formula & symmetry & case & method & remark & result \\
\hline
Sr$_3$Al$_3$Si$_2$NbO$_{14}$ & P321 & - & MS-B86bl & doubtful & conduction-band effective mass 2.57 mₑ \\
VMo$_7$ & R-3m & Hf dopant on a vanadium site, 1 out of 4 & rev-vdW-DF2 & - & density of states within about 0.4 eV of the Fermi energy 0.555 states/eV per atom \\
Ru4Ni3 & C2/m & - & r2SCAN+rVV10 & - & enthalpy of formation 0.12 eV/atom \\
B$_5$PAs$_2$Sb$_2$(010) surface & Imm2 & 3.5 Å thick film & MS-PBEl & doubtful: it includes the strain energy of another functional's geometry & surface energy γ 0.93 J m⁻² \\
CrMoAs$_2$ & Pmc2$_1$ & - & hybrid DFT (HSE06) & - & theoretical electronic band gap 0.00 eV \\
HfTa$_2$TiSi$_2$ & Pmc2$_1$ & - & MACE-MPA-0 (machine-learned potential) & - & transverse acoustic velocity v$_T$ in polycrystalline form 2.958 km s⁻¹; θ$_D$ from the mean sound velocity 384.4 K \\
Ti$_5$RuFe$_4$ & P4/mmm & Hf dopant on a Ti site (site 1 of 3), 1 out of 20 & PET-OMAD-S (machine-learned potential) & - & substitution energy 0.43 eV \\
Be$_4$Fe$_3$RuSi$_4$ & Imm2 & - & DFT (r2SCAN) & - & V/N 10.0 A^3/atom \\
BaIn2Te4 & I422 & neutral Te vacancy, 28-atom cell, from the pure elements & r2SCAN+D3(BJ)-ATM & - & E$_{form}$ 2.05 eV \\
YCu4As2 & P42/mnm & (001) surface, 9.7 Å film & DFT (PBEsol) & - & workfunction 4.18 eV \\
Zr$_2$PdNi$_3$Al$_2$ & P3m1 & Sn dopant on an Al site (next to 3 Ni and 3 Pd), 1 out of 8 & MACE-MPA-0 (machine-learned potential) & - & substitution energy 0.55 eV \\
SnGe8C & Cm & In substituting for Ge (site 4 of 8), 1 in 24 & r2SCAN+rVV10+SOC & - & density of states within about 0.4 eV of the Fermi energy 0.132 states/eV per atom \\
Mg$_3$Se$_2$Te & Cm & - & SevenNet-0 (machine-learned potential) & - & VRH shear modulus G 15.67 GPa; E$_{Hill}$ 41.57 GPa; elastic stiffness constant C$_{11}$ 65.86 GPa; elastic stiffness constant C$_{12}$ 29.32 GPa; elastic stiffness constant C$_{13}$ 24.95 GPa; elastic stiffness constant C$_{33}$ 69.85 GPa \\
Nb$_2$Cr$_3$Si & P6$_3$/mmc & - & optB86b-vdW & doubtful: it includes the strain energy of another functional's geometry & enthalpy of formation -0.33 eV/atom \\
NiAs-type PtSn & P6$_3$/mmc & Ge dopant on a Sn site, 25% Ge doping & r2SCAN+rVV10 & - & density of states within about 0.4 eV of the Fermi energy 0.364 states/eV per atom \\
SrRuPb$_2$O$_6$(001) surface & P2$_1$/c & 16.6 Å thick film & vdW-DF-cx & doubtful: it includes the strain energy of another functional's geometry & surface energy γ 0.91 J m⁻² \\